DFT results

amorphous In-Ga-Zn oxide (In:Ga:Zn = 3:1:1), O atom (bonded to 3 In and 1 Zn at 2.00 to 2.29 Å), defect-free, quenched sample 2 by r²SCAN (remark: such values missed their lab check; a learned potential made the glass) → ¹⁷O QCC (C_Q) -2.09 MHz, quadrupolar asymmetry 0.85
amorphous InGaZnO4 of low density (5.24 g/cm³), O atom (bonded to 3 In; 3.34 Å from the defect) at interstitial H (charge -1; as H on metal; nearest metals Ga at 1.6 Å, Zn at 1.7 Å, In at 3.3 Å, Ga at 3.4 Å and In at 3.4 Å) by LAK on r2SCAN geometries (remark: such values missed their lab check; a learned potential made the glass; usually not the lowest form at this charge) → ¹⁷O QCC (C_Q) 4.43 MHz
a-Ga-Zn-O (cation ratio Ga:Zn = 5:1), O atom (bonded to 3 Ga; 3.21 Å from the defect) at an O vacancy (charge 0; the missing O was bonded to 3 Ga; nearest metals Ga at 1.6 Å, Ga at 1.6 Å, Ga at 2.3 Å, Ga at 3.3 Å and Ga at 3.7 Å) by LAK on r2SCAN geometries (remark: such values missed their lab check; a learned potential made the glass) → ¹⁷O QCC (C_Q) 4.18 MHz
a-In-Zn-O (cation ratio In:Zn = 5:1), O atom (bonded to 4 In; 3.28 Å from the defect) at interstitial H (charge +1; as a hydroxyl; nearest metals In at 2.6 Å, In at 2.7 Å, In at 2.7 Å, In at 2.8 Å and In at 3.0 Å) by HSE06 on r2SCAN geometries (remark: such values missed their lab check; a learned potential made the glass) → ¹⁷O QCC (C_Q) 1.71 MHz